Computed values

At the PBEsol on HSE06 geometries level, a calcium atom occupying a gallium lattice site next to an interstitial hydrogen atom (Ca_{Ga}–H_{i}) in β-Ga2O3 (q = +1, S = 1/2, 6-fold coordinated Ga site with a mean O–Ga distance of 2.00 Å, approximate C1 symmetry) shows a total spin population on the Ca atoms of 0.00 electrons, a total spin population on the Ga atoms of -0.01 electrons, a total spin population on the H atoms of 0.00 electrons and a total spin population on the O atoms of 1.01 electrons.
At the DD-PBE0 on HSE06 geometries level, a calcium atom occupying a tin lattice site (CaSn) in rutile SnO2 (space group P42/mnm) (net charge +1, electron spin 3/2, roughly Cs local symmetry) (remark: the ground state is unsure) shows a total spin population on the Ca atoms of -0.01 electrons, a total spin population on the O atoms of 3.06 electrons and a total spin population on the Sn atoms of -0.05 electrons.